{"formula": "Ba2Rh intermetallic", "sg": "P42/mnm, tetragonal", "case": "neutral interstitial O atom, Ba-rich case, periodic cell with 24 atoms", "xc": "HSE", "remark": "doubtful: it includes the strain energy of another functional's geometry", "defect formation energy [eV]": -4.32}
{"formula": "MgCd2HgSe4", "sg": "Pmm2", "case": "neutral Cd-on-Hg antisite, 32-atom cell, from the pure elements", "xc": "r²SCAN", "defect formation energy [eV]": -1.05}
{"formula": "Y5Zr3N8 (yttrium zirconium nitride)", "sg": "R-3m, rhombohedral", "case": "neutral vacancy on the N sublattice (next to 3 Y and 3 Zr), supercell size: 32 atoms, reference: pure elements", "xc": "r²SCAN", "defect formation energy [eV]": 4.34}
{"formula": "ZrTi3CrC5 (zirconium titanium chromium carbide)", "sg": "R3m, rhombohedral", "case": "neutral vacancy on the Zr sublattice, supercell size: 40 atoms, reference: pure elements", "xc": "SevenNet-l3i5 (machine-learned potential)", "defect formation energy [eV]": 6.08}
{"formula": "Mg2Rh intermetallic", "sg": "I4/mmm, tetragonal", "case": "neutral vacancy on the Mg sublattice, Mg-rich case, periodic cell with 27 atoms", "xc": "SG4", "remark": "doubtful", "defect formation energy [eV]": 2.42}
{"formula": "BaCaGeS4", "sg": "P21/m", "case": "neutral Ge-on-Ca antisite, 56-atom cell, from the pure elements", "xc": "r²SCAN", "defect formation energy [eV]": 4.77}
{"formula": "Y3Al4Ge2 (yttrium aluminum germanide)", "sg": "P31m, trigonal", "case": "neutral interstitial N atom, supercell size: 27 atoms, reference: pure elements", "xc": "GGA-PBEsol", "defect formation energy [eV]": -2.05}
{"formula": "Hf3Ta2NbC6 (hafnium tantalum niobium carbide)", "sg": "P-1, triclinic", "case": "neutral native C interstitial, supercell size: 24 atoms, reference: pure elements", "xc": "HSE", "remark": "doubtful: it includes the strain energy of another functional's geometry", "defect formation energy [eV]": 4.79}
{"formula": "KSO4", "sg": "P-1", "case": "neutral O interstitial, 24-atom cell, from the pure elements", "xc": "DFT-LDA", "remark": "doubtful: it includes the strain energy of another functional's geometry", "defect formation energy [eV]": 0.34}
{"formula": "AcOH", "sg": "R-3m, rhombohedral", "case": "neutral native Ac interstitial, supercell size: 24 atoms, reference: pure elements", "xc": "PET-OMat-S (machine-learned potential)", "defect formation energy [eV]": 5.26}
{"formula": "Ti2Co4Al3 intermetallic", "sg": "P-3m1, trigonal", "case": "neutral vacancy on the Ti sublattice, supercell size: 36 atoms, reference: pure elements", "xc": "MACE-MPA-0 (machine-learned potential)", "defect formation energy [eV]": 2.79}
{"formula": "Ta3Pd2 intermetallic", "sg": "I4/mmm, tetragonal", "case": "neutral vacancy on the Ta sublattice (next to 5 Pd and 9 Ta), Pd-rich case, periodic cell with 25 atoms", "xc": "HSE", "remark": "doubtful: it includes the strain energy of another functional's geometry", "defect formation energy [eV]": 2.71}